Simulation summary

HfZrTiN3 [P3m1], -2.4% biaxial strain in the (0001) plane | r²SCAN | mean density of states in a window of roughly ±0.2 eV centred on E$_{F}$ 0.331 states/eV per atom | strain energy per atom 19.62 meV/atom | avg. in-plane stress (+ = tension) -12.20 GPa
Mo2 S1 Se7 W2 [P3m1], -2.4% biaxial strain parallel to (0001) | PBE+D3(BJ) | lattice strain perpendicular to the (0001) planes 0.956 %